Simulation summary

compound  system  functional  remark  initial-state In 1s core-level binding energy shift relative to the In average in the defect-free film [eV]  initial-state In 1s core-level shift (CLS) from the same atom's binding energy in the pristine structure [eV]
amorphous In-Zn oxide (In:Zn = 5:1)  In atom (bonded to 6 O; 3.91 Å from the defect) (the lower in shift of 2 such) at an O vacancy holding two H (charge 0; as two H on metals; the missing O was bonded to 4 In and 1 Zn; nearest metals Zn at 1.7 Å, In at 2.4 Å, In at 2.6 Å, In at 2.7 Å and In at 2.7 Å)  DFT (r2SCAN)  not checked against measurements; a learned potential made the glass; with the core hole its sign may differ  -0.32  -0.16
non-crystalline InGaZnO<sub>4</sub>  In atom (bonded to 5 O; 3.24 Å from the defect) at interstitial H (charge -1; as a hydroxyl; nearest metals Ga at 2.3 Å, In at 2.8 Å, In at 2.9 Å, In at 3.2 Å and In at 3.3 Å)  DFT (r2SCAN)  not checked against measurements; a learned potential made the glass; it may ionize in a larger cell; metals trap two of the electrons, and in HSE06 such forms are almost never as stable as charge +1; without the cell's charged background, about 0.2 eV higher per unit of positive charge; with the core hole its sign may differ  -0.36  -0.13
non-crystalline In<sub>2</sub>O<sub>3</sub>  In atom (bonded to 6 O; 3.01 Å from the defect) at interstitial H (charge -1; as H on metal; nearest metals In at 1.8 Å, In at 2.0 Å, In at 2.2 Å, In at 3.0 Å and In at 3.4 Å)  DFT (r2SCAN)  not checked against measurements; a learned potential made the glass; usually not the lowest form at this charge; includes a lasting rearrangement of the glass; without the cell's charged background, about 0.2 eV higher per unit of positive charge; with the core hole its sign may differ  -0.25  0.01
amorphous oxide with a metal composition of In:Ga:Zn = 5:1:6  In atom (bonded to 5 O; 2.49 Å from the defect) at interstitial H (charge -1; as H on metal; nearest metals In at 1.9 Å, Zn at 1.9 Å, Zn at 2.4 Å, In at 2.5 Å and Ga at 3.2 Å)  DFT (r2SCAN)  not checked against measurements; a learned potential made the glass; usually not the lowest form at this charge; without the cell's charged background, about 0.2 eV higher per unit of positive charge; with the core hole its sign may differ  0.34  0.00
In-Ga-O in the amorphous phase (In:Ga at. ratio 3:1)  In atom (bonded to 6 O; 3.57 Å from the defect) at interstitial H (charge -1; as a hydroxyl; nearest metals In at 2.6 Å, Ga at 2.6 Å, In at 2.8 Å, In at 2.8 Å and In at 3.1 Å)  DFT (r2SCAN)  not checked against measurements; a learned potential made the glass; it may ionize in a larger cell; metals trap two of the electrons, and in HSE06 such forms are almost never as stable as charge +1; includes a lasting rearrangement of the glass; without the cell's charged background, about 0.2 eV higher per unit of positive charge; with the core hole its sign may differ  -0.47  0.07
amorphous oxide with a metal composition of In:Ga:Zn = 1:2:1  In atom (bonded to 6 O; to 5 O without the defect; 2.74 Å from the defect) at an O vacancy holding two H (charge +2; as one H on metal and a hydroxyl; the missing O was bonded to 2 In, 1 Ga and 1 Zn; nearest metals Zn at 2.0 Å, Ga at 2.1 Å, In at 2.5 Å, In at 2.9 Å and Ga at 3.2 Å)  DFT (r2SCAN)  not checked against measurements; a learned potential made the glass; without the cell's charged background, about 0.2 eV higher per unit of positive charge; with the core hole its sign may differ  0.65  0.69
amorphous In-Ga-Zn oxide (In:Ga:Zn = 2:1:1)  In atom (bonded to 6 O; to 5 O without the defect; 2.76 Å from the defect) at interstitial H (charge -1; as a hydroxyl; nearest metals In at 2.8 Å, In at 2.8 Å, In at 2.9 Å, In at 3.0 Å and In at 3.1 Å)  DFT (r2SCAN)  not checked against measurements; a learned potential made the glass; it may ionize in a larger cell; metals trap two of the electrons, and in HSE06 such forms are almost never as stable as charge +1; includes a lasting rearrangement of the glass; without the cell's charged background, about 0.2 eV higher per unit of positive charge; with the core hole its sign may differ  0.47  -0.29
amorphous oxide with a metal composition of In:Ga:Zn = 1:3:2  In atom (bonded to 6 O; to 5 O without the defect; 3.83 Å from the defect) at an O vacancy holding one H (charge -1; as H on metal; the missing O was bonded to 3 Ga and 1 Zn; nearest metals Ga at 2.0 Å, Ga at 2.2 Å, Ga at 2.4 Å, Zn at 2.4 Å and Ga at 3.0 Å)  DFT (r2SCAN)  not checked against measurements; a learned potential made the glass; it may ionize in a larger cell; metals trap two of the electrons, and in HSE06 such forms are almost never as stable as charge +1; includes a lasting rearrangement of the glass; without the cell's charged background, about 0.2 eV higher per unit of positive charge; with the core hole its sign may differ  0.41  0.09
amorphous oxide with a metal composition of In:Ga:Zn = 1:1:4  In atom (bonded to 6 O; 3.54 Å from the defect) at interstitial H (charge -1; as H on metal; nearest metals Zn at 1.6 Å, Zn at 1.7 Å, Zn at 2.9 Å, Ga at 3.2 Å and In at 3.5 Å)  DFT (r2SCAN)  not checked against measurements; a learned potential made the glass; usually not the lowest form at this charge; includes a lasting rearrangement of the glass; without the cell's charged background, about 0.2 eV higher per unit of positive charge; with the core hole its sign may differ  0.18  0.27
In-Ga-O in the amorphous phase (In:Ga at. ratio 1:1)  In atom (bonded to 6 O; 3.53 Å from the defect) at interstitial H (charge +1; as a hydroxyl; nearest metals Ga at 2.4 Å, In at 2.7 Å, Ga at 2.8 Å, In at 2.9 Å and In at 3.1 Å)  DFT (r2SCAN)  not checked against measurements; a learned potential made the glass; includes a lasting rearrangement of the glass; without the cell's charged background, about 0.2 eV higher per unit of positive charge; with the core hole its sign may differ  -0.18  0.14
In-Zn-O in the amorphous phase (In:Zn at. ratio 2:1)  In atom (bonded to 5 O; to 6 O without the defect; 2.91 Å from the defect) at interstitial H (charge +1; as a hydroxyl; nearest metals Zn at 2.4 Å, In at 2.7 Å, In at 2.7 Å, Zn at 2.8 Å and In at 2.9 Å)  DFT (r2SCAN)  not checked against measurements; a learned potential made the glass; includes a lasting rearrangement of the glass; without the cell's charged background, about 0.2 eV higher per unit of positive charge; with the core hole its sign may differ  -0.38  0.07
In-Zn-O in the amorphous phase (In:Zn at. ratio 1:2)  In atom (bonded to 6 O; 3.90 Å from the defect) at an O vacancy holding one H (charge +1; as H on metal; the missing O was bonded to 1 In and 2 Zn; nearest metals Zn at 1.9 Å, In at 2.0 Å, Zn at 2.0 Å, In at 3.2 Å and Zn at 3.3 Å)  DFT (r2SCAN)  not checked against measurements; a learned potential made the glass; without the cell's charged background, about 0.2 eV higher per unit of positive charge; with the core hole its sign may differ  -0.14  0.02
amorphous In-Zn oxide (In:Zn = 1:1)  In atom (with a share of the trapped electrons; neighbours O at 2.16, 2.17 and 2.17 Å; nearest metal In at 2.93 Å; 3.91 Å from the defect) at interstitial H (charge -1; as a hydroxyl; nearest metals Zn at 2.5 Å, Zn at 2.5 Å, Zn at 2.6 Å, In at 2.6 Å and In at 2.6 Å)  DFT (r2SCAN)  not checked against measurements; a learned potential made the glass; metals trap two of the electrons, and in HSE06 such forms are almost never as stable as charge +1; without the cell's charged background, about 0.2 eV higher per unit of positive charge; with the core hole its sign may differ  0.45  0.10
amorphous In-Ga-Zn oxide (In:Ga:Zn = 4:2:3)  In atom (neighbours O at 2.09, 2.09, 2.12, 2.17 and 2.20 Å; nearest metal In at 3.05 Å; 2.41 Å from the defect) at interstitial H (charge +1; as a hydroxyl; nearest metals Zn at 2.4 Å, In at 2.4 Å, In at 2.7 Å, In at 2.8 Å and In at 3.0 Å)  DFT (r2SCAN)  not checked against measurements; a learned potential made the glass; without the cell's charged background, about 0.2 eV higher per unit of positive charge; with the core hole its sign may differ  -0.20  0.44
amorphous oxide with a metal composition of In:Ga:Zn = 3:1:2  In atom (bonded to 5 O; 3.85 Å from the defect) at interstitial H (charge -1; as H on metal; nearest metals Zn at 1.7 Å, In at 1.9 Å, In at 2.8 Å, Zn at 3.0 Å and Zn at 3.2 Å)  DFT (r2SCAN)  not checked against measurements; a learned potential made the glass; usually not the lowest form at this charge; includes a lasting rearrangement of the glass; without the cell's charged background, about 0.2 eV higher per unit of positive charge; with the core hole its sign may differ  0.35  0.03
In-Zn-O in the amorphous phase (In:Zn at. ratio 1:3)  In atom (bonded to 4 O; to 5 O without the defect; 2.40 Å from the defect) at an O vacancy holding two H (charge 0; as two H on metals; the missing O was bonded to 2 In and 2 Zn; nearest metals Zn at 1.9 Å, Zn at 2.3 Å, In at 2.4 Å, In at 2.6 Å and Zn at 2.7 Å)  DFT (r2SCAN)  not checked against measurements; a learned potential made the glass; includes a lasting rearrangement of the glass; with the core hole its sign may differ  0.09  0.21
amorphous oxide with a metal composition of In:Ga:Zn = 4:1:1  In atom (neighbours O at 2.10, 2.12, 2.13, 2.15, 2.33 and 2.51 Å; nearest metal Ga at 3.09 Å; 3.2 Å from the defect) at interstitial H (charge +1; as a hydroxyl; nearest metals Ga at 2.4 Å, In at 2.6 Å, In at 2.6 Å, In at 2.9 Å and Ga at 3.2 Å)  DFT (r2SCAN)  not checked against measurements; a learned potential made the glass; without the cell's charged background, about 0.2 eV higher per unit of positive charge; with the core hole its sign may differ  0.21  0.32
amorphous oxide with a metal composition of In:Ga:Zn = 10:1:1  In atom (bonded to 4 O and 1 H; to 5 O without the defect; 1.99 Å from the defect) at an O vacancy holding one H (charge +1; as H on metal; the missing O was bonded to 3 In and 1 Zn; nearest metals In at 2.1 Å, In at 2.2 Å, Zn at 2.4 Å, In at 2.8 Å and In at 3.4 Å)  DFT (r2SCAN)  not checked against measurements; a learned potential made the glass; without the cell's charged background, about 0.2 eV higher per unit of positive charge; with the core hole its sign may differ  0.32  0.40
amorphous oxide with a metal composition of In:Ga:Zn = 5:1:3  In atom (bonded to 5 O; to 6 O without the defect; 2.35 Å from the defect) at an O vacancy holding two H (charge +2; as one H on metal and a hydroxyl; the missing O was bonded to 3 In and 1 Ga; nearest metals Ga at 1.8 Å, In at 2.3 Å, In at 2.3 Å, In at 2.3 Å and In at 3.5 Å)  DFT (r2SCAN)  not checked against measurements; a learned potential made the glass; without the cell's charged background, about 0.2 eV higher per unit of positive charge; with the core hole its sign may differ  0.49  0.26
amorphous oxide with a metal composition of In:Ga:Zn = 3:1:1  In atom (neighbours O at 2.08, 2.20, 2.22, 2.25 and 2.46 Å; H at 1.79 Å; nearest metal Zn at 2.87 Å; 1.79 Å from the defect) at interstitial H (charge -1; as H on metal; nearest metals In at 1.8 Å, Zn at 1.9 Å, Ga at 2.7 Å, In at 2.9 Å and In at 3.3 Å)  DFT (r2SCAN)  not checked against measurements; a learned potential made the glass; usually not the lowest form at this charge; without the cell's charged background, about 0.2 eV higher per unit of positive charge; with the core hole its sign may differ  -0.12  -0.41
amorphous In-Ga-Zn oxide (In:Ga:Zn = 3:2:1)  In atom (with a share of the trapped electrons; neighbours O at 2.08, 2.20 and 2.32 Å; nearest metal In at 3.14 Å; 1.65 Å from the defect) at an O vacancy (charge 0; the missing O was bonded to 2 In and 1 Ga; nearest metals In at 1.7 Å, In at 1.8 Å, Ga at 2.4 Å, In at 3.0 Å and Ga at 3.4 Å)  DFT (r2SCAN)  not checked against measurements; a learned potential made the glass; with the core hole its sign may differ  0.10  0.17
amorphous oxide with a metal composition of In:Ga:Zn = 2:1:3  In atom (bonded to 5 O; 3.93 Å from the defect) at an O vacancy holding two H (charge 0; as two H on metals; the missing O was bonded to 1 In, 1 Ga and 2 Zn; nearest metals Ga at 1.9 Å, Zn at 2.1 Å, Zn at 2.1 Å, In at 2.4 Å and Zn at 3.3 Å)  DFT (r2SCAN)  not checked against measurements; a learned potential made the glass; with the core hole its sign may differ  -0.61  0.07
amorphous oxide with a metal composition of In:Ga:Zn = 2:2:1  In atom (bonded to 6 O; 2.68 Å from the defect) at interstitial H (charge +1; as a hydroxyl; nearest metals In at 2.6 Å, Ga at 2.6 Å, In at 2.7 Å, Ga at 2.7 Å and Ga at 3.0 Å)  DFT (r2SCAN)  not checked against measurements; a learned potential made the glass; without the cell's charged background, about 0.2 eV higher per unit of positive charge; with the core hole its sign may differ  0.51  0.33